Simulation summary

[r2SCAN] ordered WGe0.8Si1.2 (space group I4mm): bulk modulus = 215 GPa
[MACE-MPA-0 (machine-learned potential)] Ni2CoMo (space group Cmcm): bulk modulus = 232 GPa
[r2SCAN] Pd2LiAu4 (space group Immm): bulk modulus = 137 GPa
[PBEsol] Sc2GeSe (space group P4/mmm): bulk modulus = 88 GPa
[r2SCAN] SnPb2CaTe2S2 (space group P2/m): bulk modulus = 48 GPa
[r2SCAN] ScGdO3 (space group Pnma): bulk modulus = 177 GPa
[SevenNet-0 (machine-learned potential)] In4Ir2Y3 (space group P-6): bulk modulus = 81 GPa
[PET-OMAD-S (machine-learned potential)] ordered CuGa2PSe0.5S1.5 (space group C2): bulk modulus = 79 GPa
[PBEsol] Mo4WSi3 (space group I4/mcm): bulk modulus = 262 GPa
[EAM (force field)] AuTiZr2 (space group P4/mmm): bulk modulus = 117 GPa
[MACE-MPA-0 (machine-learned potential)] V3HfC4 (space group R-3m): bulk modulus = 310 GPa
[PET-OMAD-S (machine-learned potential)] ordered Ag2HgSnSe0.5S1.5Te2 (space group Cm): bulk modulus = 46 GPa